Task: estimate the GGA-PBEsol result for Hf3CN2 in #189.
Answer: volume 12 Å³/atom

Q: What does vdW-DF-cx give for FeYSi in #129?
A: The density of states within about 0.2 eV of the Fermi level is 0.938 states/eV per atom.

Q: What does optPBE-vdW give for PbCaBa2S4 in #10 (remark: doubtful)?
A: The hole mass (harmonic mean over directions) is 0.604 m_e.

Task: estimate the PET-OMat-S (machine-learned potential) result for CoRu2Ta in #123.
Answer: volume 14 Å³/atom

Q: What does B3LYP give for BeHgCd2S4 in R3m?
A: The theoretical smallest direct gap is 1.901 eV, the elastic constant C11 is 50.80 GPa, the elastic constant C12 is 67.18 GPa, the elastic constant C13 is 40.91 GPa, the elastic constant C33 is 123.2 GPa and the elastic constant C44 is 17.61 GPa.

Q: What does PET-OMAD-S (machine-learned potential) give for Sn3Ge11 in #160 (remark: metallic, and in good metals electrons carry most of the heat; the lattice part leaves out scattering by electrons, so may be too high)?
A: The lowest optical phonon at the zone centre (negative if imaginary) is 26.57 cm⁻¹, the mean lattice thermal conductivity at 300 K is 11.11 W/(m K), the lattice thermal conductivity across the c axis at 300 K is 12.43 W/(m K), the lattice thermal conductivity along the c axis at 300 K is 8.466 W/(m K) and the mean lattice thermal conductivity at 300 K with a single isotope of each element is 11.76 W/(m K).

Q: What does r²SCAN give for Al3InPAs3 in #156?
A: The volume is 24 Å³/atom.

Task: estimate the TPSS result for Sn3CdRh2 in #69 (remark: doubtful: it includes the strain energy of another functional's geometry).
Answer: energy of formation -0.2 eV/atom